{"formula": "CuNbO3", "sg": "#12", "case": "(1 1 0) surface plane", "xc": "r2SCAN+rVV10", "CBM depth below vacuum (semi-local functional) [eV]": 5.09, "ionization potential (semilocal DFT) [eV]": 6.36}
{"formula": "VSbO5", "sg": "#15", "xc": "r2SCANh", "theoretical energy gap [eV]": 3.32}
{"formula": "orthorhombic Gd2TiO5", "case": "(1 0 0) surface plane, on: cation", "xc": "DFT-r2SCAN", "E_ads (NH3, metal/metalloid ion site) [eV]": -1.16}
{"formula": "Zr2Ta3Ga2Ge2", "sg": "P21/c", "xc": "DFT-r2SCAN", "enthalpy of formation [eV atom⁻¹]": -0.64}
{"formula": "gamma-CuI", "sg": "F-43m", "experimental value": "formation enthalpy = -67.8 kJ/mol (marshite, 298 K)", "xc": "r2SCAN+rVV10", "enthalpy of formation [eV atom⁻¹]": -0.17}
{"formula": "Ga7AlAs8", "sg": "#216", "case": "Fe_Al", "xc": "the study of a defect (r2SCAN, against HSE06's band edges)", "defect formation energy at mid-gap under the most favorable growth conditions [eV]": 0.90, "mid-gap defect formation energy minimised over sites and allowed chemical potentials [eV]": 0.90}
{"formula": "TlAgS", "sg": "#62", "xc": "DFT-r2SCAN", "atomic volume [Å3/atom]": 24.3}
{"formula": "GdSiBr", "sg": "P-3m1", "xc": "r2SCAN+rVV10", "highest magnetic moment on any atom [μ_B]": 7.06, "μ0M [T]": 0.00, "absolute spin polarisation at the Fermi level [%]": 0.00, "magnetic energy difference ΔE = E_other − EFM (lowest-energy other order) [meV per magnetic atom]": -19}